DFT results

Q: What does r2SCAN give for rhombohedral Hf<sub>2</sub>V<sub>3</sub>Pt (No. 166)?
A: The density of states within about 0.4 eV of the Fermi level is 0.794 states/eV per atom.

Q: What does r2SCAN+SOC give for the Nb<sub>Ta</sub> defect in rhombohedral Ta<sub>2</sub>RhC (No. 166) (1 in 14)?
A: The density of states within about 0.4 eV of the Fermi level is 0.501 states/eV per atom.

Task: estimate the LDA result for tetragonal In<sub>5</sub>N<sub>2</sub>P<sub>2</sub>Sb (No. 119).
Answer: density of states within about 0.4 eV of the Fermi level 0.212 states/eV per atom

Q: What does r2SCAN+SOC give for the As<sub>Si</sub> defect (6-fold site) in trigonal Zr<sub>2</sub>Ni<sub>12</sub>Si<sub>7</sub> (No. 147) (1 in 14)?
A: The density of states within about 0.4 eV of the Fermi level is 0.520 states/eV per atom.

Task: estimate the HISS+SOC result for the W<sub>V</sub> defect in hexagonal TaNb<sub>2</sub>VN<sub>4</sub> (No. 187) (1 in 4).
Answer: density of states within about 0.4 eV of the Fermi level 0.094 states/eV per atom

Task: estimate the r2SCAN result for a neutral C vacancy (site 1 of 2) in Hf5C3Sn2 (P-1) (30-atom cell).
Answer: density of states within about 0.4 eV of the Fermi level 0.338 states/eV per atom

Task: estimate the r2SCAN result for the C<sub>O</sub> defect in tetragonal iridium dioxide (No. 136) (6.25% C).
Answer: density of states within about 0.4 eV of the Fermi level 0.446 states/eV per atom

Q: What does WC give for Hf3ZrN (Pm-3m)?
A: The density of states within about 0.4 eV of the Fermi level is 0.845 states/eV per atom.

Q: What does r2SCAN give for the C<sub>i</sub><sup>0</sup> defect in tetragonal Au<sub>7</sub>AgGa<sub>2</sub>Sb<sub>2</sub> (No. 139) (24-atom cell)?
A: The density of states within about 0.4 eV of the Fermi level is 0.357 states/eV per atom.

Task: estimate the r2SCAN+SOC result for the In<sub>Pt</sub><sup>0</sup> defect (next to 4 In and 8 Pt) in tetragonal WPt<sub>6</sub>In (No. 123) (32-atom cell).
Answer: density of states within about 0.4 eV of the Fermi level 0.623 states/eV per atom

Task: estimate the r2SCAN result for the Zn<sub>In</sub> defect (12-fold site) in orthorhombic CaPt<sub>2</sub>In<sub>7</sub> (No. 69) (1 in 21).
Answer: density of states within about 0.4 eV of the Fermi level 0.361 states/eV per atom

Task: estimate the r2SCAN result for orthorhombic Ir<sub>4</sub>Co<sub>6</sub>AgRh (No. 42).
Answer: density of states within about 0.4 eV of the Fermi level 1.059 states/eV per atom, spin polarisation near the Fermi level -36.61 % and largest spin moment on one atom 2.022 μB

Q: What does HSEsol give for a neutral Mg vacancy (4-fold site) in Mg5Ga4Al4 (P-1) (26-atom cell)?
A: The density of states within about 0.4 eV of the Fermi level is 0.367 states/eV per atom.

Q: What does WC give for bcc niobium metal?
A: The density of states within about 0.4 eV of the Fermi level is 1.447 states/eV per atom.

Task: estimate the HSE06 result for Ni substituting for Ge in A15 Mo3Ge (Pm-3n) (12.5% Ni).
Answer: density of states within about 0.4 eV of the Fermi level 0.396 states/eV per atom

Task: estimate the r2SCAN+SOC result for the V<sub>Pd</sub><sup>0</sup> defect in cubic Ti<sub>6</sub>PdBi (No. 200) (32-atom cell).
Answer: density of states within about 0.4 eV of the Fermi level 1.145 states/eV per atom

Q: What does r2SCAN give for rhombohedral TiGaF<sub>6</sub> (No. 148) (remark: doubtful: the run may have ended in a false, metastable or unconverged electronic or spin state)?
A: The density of states within about 0.4 eV of the Fermi level is 0.355 states/eV per atom and the spin polarisation near the Fermi level is 100 %.

Q: What does MS-PBEl give for Sb substituting for S (next to 3 Mo) in TaMoSSe3 (P3m1) (1 in 6)?
A: The density of states within about 0.4 eV of the Fermi level is 0.480 states/eV per atom.

Q: What does HSE06 give for the V<sub>Ga</sub><sup>0</sup> defect (site 3 of 4) in tetragonal Y<sub>2</sub>ScGa<sub>9</sub> (No. 123) (48-atom cell)?
A: The density of states within about 0.4 eV of the Fermi level is 0.320 states/eV per atom.

Task: estimate the PBEsol result for orthorhombic Zr<sub>3</sub>Ti<sub>3</sub>C<sub>2</sub>N<sub>4</sub> (No. 25).
Answer: density of states within about 0.4 eV of the Fermi level 0.331 states/eV per atom

Task: estimate the LDA result for the Cl<sub>N</sub> defect in rhombohedral Y<sub>2</sub>NO (No. 166) (1 in 7).
Answer: density of states within about 0.4 eV of the Fermi level 0.259 states/eV per atom

Q: What does PBEsol give for Ag9Ga2Sn16 (Cm) (far pair)?
A: The density of states within about 0.4 eV of the Fermi level is 0.395 states/eV per atom.

Task: estimate the HSE06 result for tetragonal TiAu<sub>2</sub>Sn (No. 123).
Answer: density of states within about 0.4 eV of the Fermi level 0.528 states/eV per atom

Q: What does HSE06 give for a neutral C vacancy (site 1 of 2) in Hf8C3N3 (P-1) (28-atom cell)?
A: The density of states within about 0.4 eV of the Fermi level is 0.362 states/eV per atom.